DFT results

PdSe2Br6 (#2) by rSCAN (remark: doubtful) -> hole mass (harmonic mean over directions) 1.206 m_e
Zr3Si5C8 (#156) by AK13 -> hole mass (harmonic mean over directions) 0.295 m_e
Rb3KNa2Li2Te4 (Fmm2) by GGA-PBEsol (remark: doubtful) -> hole mass (harmonic mean over directions) 0.890 m_e
Ba2CdN2 (I4/mmm), +0.5% uniaxial strain along [110] by GGA-PBEsol (remark: doubtful) -> hole mass (harmonic mean over directions) 0.666 m_e
C4H12Br4FeAs (#216), under 3 GPa pressure by HSE06+D3 -> hole mass (harmonic mean over directions) 0.799 m_e, largest spin moment on one atom 3.919 μB
Ge6H22N2O6P2 (#14) by HSE06+D3(BJ) (remark: doubtful) -> hole mass (harmonic mean over directions) 3.472 m_e
Li2CN2 (lithium carbodiimide) (#139), -1% (001) biaxial strain by optB88-vdW -> hole mass (harmonic mean over directions) 1.126 m_e, energy relative to the unstrained cell 0.503 meV/atom, mean in-plane stress, positive in tension -0.692 GPa
Cs2PbCl4 (C2/m) by WC -> hole mass (harmonic mean over directions) 2.105 m_e, shear modulus (Hill average) 9.64 GPa, Young's modulus (Hill average) 24.81 GPa, Poisson's ratio (Hill average) 0.286, longitudinal speed of sound in a polycrystal 2.728 km/s
Zn4SSe2Te (#115) by GGA-PBEsol -> hole mass (harmonic mean over directions) 0.236 m_e, shear modulus (Hill average) 28.39 GPa, Young's modulus (Hill average) 74.25 GPa, elastic constant C11 111.0 GPa, elastic constant C12 30.98 GPa
AgGa2PSe2 (I-4m2) by r²SCAN -> hole mass (harmonic mean over directions) 0.253 m_e
Cs4Cu2PBi (#38) by WC -> hole mass (harmonic mean over directions) 1.136 m_e
Sn3Ge2SiN8 (#160), ε_[1-100] = -0.5%, uniaxial by r²SCAN -> hole mass (harmonic mean over directions) 0.661 m_e, energy relative to the unstrained cell 0.379 meV/atom, uniaxial stress, positive in tension -1.903 GPa